Calculations on a (11-20) slab of hexagonal TiMoN2 (space group P-6m2) (slab thickness = 4.3 Å) with PBEsol yield a density of states within about 0.2 eV of the Fermi level of 0.694 states/eV per atom.
With PBEsol, we obtain for rhombohedral Ga2AlInO6 (space group R3) an energy of mixing from GaAlO3 and GaInO3 in the R3c structure of 20.25 meV/atom.